An F atom (bonded to W; one of 4 alike) of intact adsorbed WF6 on O-covered Ir(111) (0.25 ML, fcc sites, 2×2) (coverage 0.98 per nm²) was studied in r²SCAN ΔSCF on r²SCAN+rVV10 geometries (remark: not checked against measurements; partly dissociated, with a bond stretched by over 18%; a bond of the surface opens), where its F 1s binding energy shift relative to F bonded to W in gas-phase WF6 (work function of the adsorbate-free surface added) equals -4.29 eV, its F 1s BE shift, initial-state part (adsorbate-free surface WF added, reference: F bonded to W in gas-phase WF6) equals -2.25 eV and its final-state contribution to the F 1s core-level shift relative to F bonded to W in gas-phase WF6, with the work function of the adsorbate-free surface added equals -2.04 eV.

a 4-layer WSe2 slab with the stacking sequence AbA BcB AbA BcB (sites lettered from the bottom, anions in capitals, doped by two symmetric gates, carriers at 300 K, atoms held fixed) was studied in DFT (LDA) (remark: not checked against measurements), where its layer-resolved hole fraction (layer 1 from the bottom, n_h = 3×10¹³ cm⁻²) equals 0.16, its layer-resolved hole fraction (layer 2 from the bottom, n_h = 3×10¹³ cm⁻²) equals 0.36, its layer-resolved hole fraction (layer 3 from the bottom, n_h = 3×10¹³ cm⁻²) equals 0.31, its layer-resolved hole fraction (layer 4 from the bottom, n_h = 3×10¹³ cm⁻²) equals 0.18, its layer-resolved hole fraction (layer 1 from the bottom, n_h = 1×10¹³ cm⁻²) equals 0.12 and its layer-resolved hole fraction (layer 2 from the bottom, n_h = 1×10¹³ cm⁻²) equals 0.41.

Within optB88-vdW//rev-vdW-DF2, RuCl2(a) + H(a) → RuCl(a) + HCl(a) on RuAl(100) (Al-terminated) (remark: the same calculation in rev-vdW-DF2 missed its lab check; only an estimate, as no saddle converged) is found to have a reaction barrier referenced to the separately adsorbed reactants of 1.60 eV.

The etch step CH3F(g) → CH3 (on 1 O) + F (on 1 Ti) (CH3F breaking its C-F bond) on bare rutile TiO2(110) (1.15 nm² cell) was studied in RPBE//r²SCAN+rVV10 (remark: not checked against measurements; sensitive to the slab's thickness), where its adsorption energy of the unreacted molecule (negative = exothermic) equals -0.03 eV and its reaction energy referenced to the separated reactants equals -0.96 eV.

Ge substituting for Sb at an intrinsic stacking fault (ISF) on (111) in InSb (F-43m) (charge -1, relative to its site in the bulk on the polar fault's lower-energy side) was studied in HSE06 on r²SCAN geometries (VASP) (remark: not checked against measurements; uncertain by about 0.005 eV from the potential step across the fault), where its site energy at 0.5 Å from the fault center toward the anion face (hexagonal stacking) equals 0.033 eV, its site energy ΔE in a hexagonal (h) stacking environment, 3.3 Å from the centre of the planar defect towards the cation-terminated face equals 0.021 eV and its relative defect energy ΔE at a cubic (k) site 4.3 Å from the fault mid-plane towards the anion-polar face equals 0.009 eV.

Within PBE0-D3(BJ)/SMD//B3LYP-D4, acidic Si–O hydrolysis (cluster: Si(OSiH3)F2-OSiH3, model for: SiO2, etchant: aq. H3O⁺) (3 further explicit waters, etchant at 1 mol/L, associative path) (remark: this method missed its lab check; probably too high, as the hydronium must stay beside the bond) is found to have an effective activation Gibbs energy at 25 °C (maximum rise above the lowest preceding minimum, reactants included) of 80.3 kJ mol⁻¹ and a log10 of the per-bond transition state theory rate in s⁻¹ at 25 °C in 1 M etchant of -1.3.

tetragonal (P42/nmc) HfO2 with Sc on 6.25% of the cation sites and compensating vacancies on 1.56% of the O sites (clamped to the polar phase's (111) plane at +2% biaxial strain, in its own lowest orientation, one quasi-random Hf30Sc2O63 cell) was studied in r²SCAN+rVV10 (remark: the tetragonal cell is distorted, and is tetragonal only on average), where its average QTAIM atomic charge of Sc equals 2.11 e, its average QTAIM atomic charge of Hf equals 2.73 e and its average QTAIM atomic charge of O equals -1.37 e.

Within DFT-PBEsol, the (In_C + V_C) complex in diamond (C) (in the lowest form on its migration path) (remark: the same calculation in r2SCAN missed its lab check) is found to have a lowest of the three principal elastic dipole components, charge +1, Fermi level pinned to the VBM (positive = lattice dilation) of 3.0 eV, an intermediate principal component of the defect elastic dipole in charge state +1, Fermi energy at the valence-band maximum, positive for a defect that expands the host of 36.3 eV and a highest principal component of the elastic dipole tensor, P_max (charge state +1, Fermi level at the valence band maximum, positive for expansion of the host) of 36.3 eV.

the reaction IrH(PF3)4(g) + 2 SiH3Cl(g) → IrSi(s) + 4 PF3(g) + SiCl2(g) + 7/2 H2(g) was studied in ωB97M-V with measured sublimation enthalpies and rev-vdW-DF2's formation energy of the solid (remark: this method missed its lab check), where its 298 K reaction enthalpy equals 2.27 eV.

Within r²SCAN-D4//ωB97X-D3(BJ), the gas-phase dissociative ionization e⁻ + AsOF2 → AsF2 + O⁺ + 2 e⁻ (remark: not checked against measurements) is found to have a thermodynamic energy threshold E_thr at 0 K of 17.30 eV.

the gas-phase ion-pair formation e⁻ + IrCp(CO)(py) → IrCp(CO)⁻ + pyridine⁺ + e⁻ (py: pyridine) was studied in r²SCAN-D4//ωB97X-D3(BJ) (remark: not checked against measurements), where its thermodynamic energy threshold E_thr at 0 K equals 9.06 eV.

Within r²SCAN+rVV10, the reaction Si-C + HF → Si-F + H-C of one molecule with one Si-C bond in H-free amorphous silicon oxycarbide with 9 at.% C (Si42C10O64 model) (at one 1.89 Å bond picked as typical, with the attacked Si bonded to 2 O and 2 C, and the leaving C to 4 Si at angles of 82°, 112° and 120° to the bond) (remark: not checked against measurements; the glass is a bond-switching model) is found to have an encounter complex energy relative to the infinitely separated molecule and glass of -0.34 eV.

the gas-phase dissociative electron attachment e⁻ + ZrCpCl2 → ZrCl2⁻ + Cp was studied in r²SCAN-D4//ωB97X-D3(BJ) (remark: not checked against measurements), where its thermodynamic energy threshold E_thr at 0 K equals 3.25 eV.

the XeF2/monoclinic ZrO2(-111) adsorption system, bare surface (coverage 0.75 per nm², intact) was studied in r²SCAN+rVV10 (remark: at best metastable, as a reacted form is lower in r2SCAN+rVV10), where its shortest bond from adsorbate F to surface Zr equals 2.29 Å and its largest change in Xe-F bond length on adsorption equals 0.099 Å.

Within r²SCAN+rVV10, one Pd atom on a free-standing 1H-WSe2 monolayer with an Se tetravacancy, two adjacent sites vacant in both the top and bottom faces (where it lands) (remark: this method missed its lab check) is found to have an absolute out-of-plane displacement from the sheet mid-plane of 2.01 Å.

Within DFT-HSE06, interstitial vanadium inside the layer in free-standing monolayer 2H-MoSe2 (remark: not checked against measurements) is found to have a binding energy of the free neutral atom to the sheet (positive if bound) of 1.22 eV.